Hf2MoCoIr2Si3 [Amm2] / r2SCAN meta-GGA / theoretical bandgap energy: 0.0 eV